Simulation summary

formula, space group, system, method, remark, surface formation energy [J/m2]
Y4Sc3, I4/mmm, "(101) surface plane, 6.8 Å thick layer", optPBE-vdW, doubtful: it includes the strain energy of another functional's geometry, 1.16
α-YSF, -, "(100) surface plane, 9.3 Å thick layer", r2SCAN+D3(BJ)+SOC, doubtful: it includes the strain energy of another functional's geometry, 1.11
Sc3NiZn2, P4/mmm, "(110) surface, 4.6 Å film", SevenNet-l3i5 (machine-learned potential), -, 0.83
Sc2TeS, P63/mmc, "(11-20) surface plane, 7.6 Å thick layer", HSE, doubtful: it includes the strain energy of another functional's geometry, 0.91
Pd2Te2SeS, P21, "(100) surface plane, 18.3 Å thick layer", LDA, doubtful: it includes the strain energy of another functional's geometry, 0.46
V7Co6, R-3m, "(10-11) surface, 4.0 Å film", vdW-DF2, doubtful: it includes the strain energy of another functional's geometry, 2.48
RhZn2Ga, P63/mmc, "(0001) surface, 7.9 Å film", optB88-vdW, doubtful: it includes the strain energy of another functional's geometry, 1.14
CdZnS2, P-4m2, "(100) surface plane, 17.7 Å thick layer", MS-B86bl, doubtful: it includes the strain energy of another functional's geometry, 0.30
Sc4Bi2O, I4/mmm, "(100) surface plane, 8.6 Å thick layer", HSE, doubtful: it includes the strain energy of another functional's geometry, 0.90
HfTaMn2, P4/mmm, "(110) surface plane, 4.3 Å thick layer", LDA, doubtful: it includes the strain energy of another functional's geometry, 2.95
Hf4BiAsP2, P-6m2, "(11-20) surface plane, 5.6 Å thick layer", GGA-PBEsol, -, 1.75
ScFe4P2, P42/mnm, "(001) surface, 3.5 Å film", MACE-MPA-0 (machine-learned potential), -, 2.13
La5GaSe4, I4/m, "(100) surface, 9.6 Å film", HSE, doubtful: it includes the strain energy of another functional's geometry, 0.85
PtIn2, Fm-3m, "(311) surface, 3.8 Å film", N12, doubtful: it includes the strain energy of another functional's geometry, 0.99
Nb3MoAl2C2, P3m1, "(11-20) surface plane, 4.6 Å thick layer", HSE, doubtful: it includes the strain energy of another functional's geometry, 2.70
BaAg2Sn2, I4/mmm, "(100) surface plane, 4.8 Å thick layer", r2SCAN+SOC, -, 0.73